GGA-PBEsol gives the (10-10) surface of ScInN2 (R-3m) (4.7 Å film) a surface energy γ of 2.5 J m-2.

LDA gives a (0 0 1)-oriented surface of GaAl₂As₃ (gallium aluminum arsenide) (#71) (16.8 Å thin film) a surface energy γ of 1.0 J m-2.

GGA-PBEsol predicts that a (0 0 1)-oriented surface of NiCoB₂ (nickel cobalt boride) (#11) (5.3 Å thin film) has a surface energy γ of 2.6 J m-2.

GGA-PBE predicts that a (1 0 0)-oriented surface of Cu₃Se₂ (copper selenide) (#113) (9.6 Å thin film) has a surface energy γ of 0.9 J m-2.

GGA-PBEsol predicts that a (0 1 0)-oriented surface of NbTaAsP (#44) (6.8 Å thin film) has a surface energy γ of 2.7 J m-2.

BLYP gives a (0 1 0)-oriented surface of Pt-Ni-Cu compound PtNiCu₂ (#8) (5.3 Å thin film) (remark: doubtful: it includes the strain energy of another functional's geometry) a surface energy γ of 1.5 J m-2.

GGA-PBEsol gives a (112̄0)-oriented surface of calcium subnitride (#166) (7.1 Å thin film) a surface energy γ of 0.8 J m-2.

SevenNet-l3i5 (machine-learned potential) predicts that a (1 0 0)-oriented surface of In₃GaTe₄ (indium gallium telluride) (#121) (4.1 Å thin film) has a surface energy γ of 0.1 J m-2.

PET-MAD-S 1.6 (machine-learned potential) predicts that a (0 1 0)-oriented surface of HfMoP₂ (hafnium molybdenum phosphide) (#44) (3.4 Å thin film) has a surface energy γ of 2.1 J m-2.

revTPSS predicts that a (0 0 1)-oriented surface of rock-salt lithium chloride (5.1 Å thin film) (remark: doubtful: it includes the strain energy of another functional's geometry) has a surface energy γ of 0.1 J m-2.

r²SCAN+SOC gives the (10-10) surface of ZrS (P63/mmc) (5.8 Å film) (remark: doubtful: it includes the strain energy of another functional's geometry) a surface energy γ of 1.0 J m-2.

r²SCAN predicts that a (1 1 1)-oriented surface of L12 PtFe₃ (4.3 Å thin film) (remark: doubtful: it includes the strain energy of another functional's geometry) has a surface energy γ of 2.0 J m-2.

PET-OMAD-S (machine-learned potential) predicts that a (112̄0)-oriented surface of SrInAl₂Sb (strontium indium aluminum antimonide) (#156) (6.8 Å thin film) has a surface energy γ of 0.5 J m-2.

PBE+D2 predicts that a (1 1 1)-oriented surface of L12 GaNi₃ (8.1 Å thin film) (remark: doubtful: it includes the strain energy of another functional's geometry) has a surface energy γ of 2.4 J m-2.

GGA-PBE predicts that a (0 0 1)-oriented surface of GeSiO₄ (#4) (14.3 Å thin film) has a surface energy γ of 1.5 J m-2.

PET-OMat-S (machine-learned potential) predicts that a (1 1 0)-oriented surface of L21 AlAu₂Mn (6.8 Å thin film) has a surface energy γ of 0.9 J m-2.

LDA gives the (100) surface of Ti3CN2 (C2/m) (4.5 Å film) (remark: doubtful: it includes the strain energy of another functional's geometry) a surface energy γ of 4.0 J m-2.

LDA gives the (0001) surface of hcp Ag (P63/mmc) (16.4 Å film) (remark: doubtful: it includes the strain energy of another functional's geometry) a surface energy γ of 1.2 J m-2. Measurements on Ag (Fm-3m) find a mean surface energy of 1.14 J/m² (crystal-vapor).

GGA-PBEsol gives the (11-20) surface of In2Ga2AlP5 (R3m) (6.0 Å film) a surface energy γ of 0.8 J m-2.

GGA-PBEsol gives a (1 1 0)-oriented surface of V-Au compound VAu₄ (#87) (9.2 Å thin film) (remark: doubtful: it includes the strain energy of another functional's geometry) a surface energy γ of 1.7 J m-2.

GGA-PBEsol gives a (1 1 0)-oriented surface of Li-Ru-Ga compound LiRuGa₂ (#225) (8.6 Å thin film) (remark: doubtful: it includes the strain energy of another functional's geometry) a surface energy γ of 1.2 J m-2.

PET-MAD-S 1.6 (machine-learned potential) predicts that a (1 1 0)-oriented surface of c-boron monophosphide (16.0 Å thin film) has a surface energy γ of 2.1 J m-2.

PET-OMat-S (machine-learned potential) predicts that the (010) surface of ZrCoH3 (Cmcm) (15.4 Å film) has a surface energy γ of 1.8 J m-2.

PET-MAD-S 1.6 (machine-learned potential) gives a (112̄0)-oriented surface of InAlN₂ (indium aluminum nitride) (#160) (5.0 Å thin film) a surface energy γ of 1.7 J m-2.